CdGeO3 (R32) | DFT (r2SCAN) | magnetic moment per atom 0.00 Bohr magnetons per atom
SrFeScO4 (C2/m) | r2SCAN+U+rVV10 | calculated band gap 2.07 eV
hexagonal Mg-Cu-Au-Al compound Mg₃CuAu₂Al₃ (P-62m, #189) | DFT (r2SCAN) | crystallographic density Dx 6.67 g cm⁻³ | cohesive energy (E_coh) 3.35 eV atom⁻¹ | Fermi-level density of states 0.32 per eV per atom
orthorhombic RhO(OH) (Pmn2₁, #31) | DFT-PBE | ΔHf -0.85 eV atom⁻¹
monoclinic SbAs₃Te₂S₄ (P2₁, #4) | r2SCAN+D4 | crystallographic density Dx 4.37 g cm⁻³
monoclinic Ag₃Fe(AsO₄)₂ (C2/m, #12) | r2SCAN+U | ΔHf -1.13 eV atom⁻¹
rhombohedral CsTl₄Cl₅ (cesium thallium chloride) (R-3m, #166) | hybrid DFT (HSE06) | calculated band gap 3.57 eV
tetragonal Sr₂Pb₂CoO₇ (strontium lead cobalt oxide) (P-42₁m, #113) | DFT (r2SCAN) | maximum on-site magnetic moment 2.65 Bohr magnetons | magnetization 0.00 T | absolute value of the spin polarization at EF 0.0 % | energy change from FM to the most stable non-FM ordering -12.4 meV per magnetic atom